Calculated properties

WCS (space group C2/m, no. 12)
functional: r²SCAN
density of states within about 0.2 eV of the Fermi level: 0.382 states/eV per atom

SrGa₄ (space group I4/mmm, no. 139)
functional: r²SCAN
density of states within about 0.2 eV of the Fermi level: 0.186 states/eV per atom

FeNiB₂ (space group I4̄m2, no. 119), +1.2% biaxial strain in the (100) plane
functional: GGA-PBE
density of states within about 0.2 eV of the Fermi level: 0.595 states/eV per atom
spin polarisation near the Fermi level: -29.20 %
largest spin moment on one atom: 1.275 μB
energy relative to the unstrained cell: 2.714 meV/atom
mean in-plane stress, positive in tension: 4.598 GPa

Li₂AuGa (space group F4̄3m, no. 216)
functional: r²SCAN
density of states within about 0.2 eV of the Fermi level: 0.282 states/eV per atom
mean Fermi velocity: 10.87 10⁵ m/s

In₂Cd (space group I4/mmm, no. 139)
functional: GGA-PBEsol
density of states within about 0.2 eV of the Fermi level: 0.418 states/eV per atom

Cd₂Mg₂S₃Te (space group Pmmm, no. 47), at 8 GPa
functional: r²SCAN
density of states within about 0.2 eV of the Fermi level: 0.052 states/eV per atom

AsVTe4 (space group Cmmm), at 0.5 GPa
functional: GGA-PBE
density of states within about 0.2 eV of the Fermi level: 0.808 states/eV per atom
spin polarisation near the Fermi level: 36.37 %
largest spin moment on one atom: 1.385 μB

TaS₂ (tantalum disulfide), 2D sheet, +1.6% biaxial strain in its plane
functional: BLYP
density of states within about 0.2 eV of the Fermi level: 0.671 states/eV per atom
energy relative to the unstrained cell: 5.905 meV/atom
mean in-plane stress, positive in tension: 1.556 N/m

NbS2, sheet
functional: GGA-PBEsol
density of states within about 0.2 eV of the Fermi level: 0.840 states/eV per atom

Mn₂Fe₂Co (space group Cm, no. 8), +1.2% biaxial strain in the (001) plane
functional: GGA-PBEsol
remark: doubtful
density of states within about 0.2 eV of the Fermi level: 1.459 states/eV per atom
spin polarisation near the Fermi level: -10.68 %
largest spin moment on one atom: 1.231 μB
energy relative to the unstrained cell: 3.670 meV/atom
mean in-plane stress, positive in tension: 4.953 GPa

CuGaO₂ (copper gallium oxide) (space group R3m, no. 160), +0.75% uniaxial strain along [11-20]
functional: r²SCAN
density of states within about 0.2 eV of the Fermi level: 0.334 states/eV per atom

ZrMoCo₆ (space group Pmm2, no. 25)
functional: WC
density of states within about 0.2 eV of the Fermi level: 1.177 states/eV per atom
spin polarisation near the Fermi level: -38.55 %
largest spin moment on one atom: 0.737 μB